{"compound": "Sn4PtIr", "space_group": "P4/mmm, No. 123", "system": "-0.8% biaxial strain in the (001) plane", "method": "GGA-PBEsol", "volume [Å³/atom]": 21.6}
{"compound": "YMn2Ga2C", "space_group": "P4/mmm", "method": "GGA-PBEsol", "bulk modulus [GPa]": 160}
{"compound": "SnMn4Mg", "space_group": "F-43m, No. 216", "method": "rSCAN", "remark": "doubtful: it includes the strain energy of another functional's geometry", "energy of formation [eV/atom]": 0.50}
{"compound": "Au3Na2KSbP", "space_group": "R3m, No. 160", "system": "+0.8% biaxial strain in the (0001) plane", "method": "r²SCAN", "remark": "without LO-TO splitting", "top optical phonon [cm-1]": 330}